Within PBE0-D3(BJ)//ωB97X-D3(BJ), the gas-phase ion-pair formation e⁻ + TaEtCl → TaEt⁺ (rearranged) + Cl⁻ + e⁻ (remark: not checked against measurements; a ground state's spin is unsure) is found to have a thermochemical threshold at 0 K of 8.09 eV.
Within B2GP-PLYP-D3(BJ)//ωB97X-D3(BJ), the gas-phase dissociative electron attachment e⁻ + RuO3F2 → RuO2F2 + O⁻ (remark: not checked against measurements) is found to have a thermochemical threshold at 0 K of -0.44 eV.
the ionizing collision of an electron with a free GaH3(NH3) molecule producing GaH2(NH3) + H⁺ + 2e was studied in ωB97M-V//ωB97X-D3(BJ) (remark: not checked against measurements), where its thermochemical threshold at 0 K equals 17.00 eV.
the gas-phase dissociative ionization e⁻ + PhOMe → Ph + OCH3⁺ (rearranged) + 2 e⁻ (parent molecule: anisole) was studied in ωB97M-V//ωB97X-D3(BJ), where its thermochemical threshold at 0 K equals 11.47 eV.
the gas-phase ion-pair formation e⁻ + SiF(NH2)3 → SiF(NH2)2⁺ + NH2⁻ + e⁻ was studied in ωB97M-V//ωB97X-D3(BJ) (remark: not checked against measurements), where its thermochemical threshold at 0 K equals 10.51 eV.
the gas-phase dissociative electron attachment e⁻ + InEt3 → InEt2 + C2H5⁻ was studied in CCSD(T)//ωB97X-D3(BJ) (remark: not checked against measurements), where its thermochemical threshold at 0 K equals 2.70 eV.
Within ωB97M-V//ωB97X-D3(BJ), the gas-phase ion-pair formation e⁻ + SnMeBr3 → SnBr3⁻ + CH3⁺ + e⁻ (remark: not checked against measurements) is found to have a thermochemical threshold at 0 K of 8.51 eV.
Within r2SCAN-D4//ωB97X-D3(BJ), the gas-phase ion-pair formation e⁻ + BH2Me → BH2⁺ + CH3⁻ + e⁻ (remark: not checked against measurements) is found to have a thermochemical threshold at 0 K of 12.88 eV.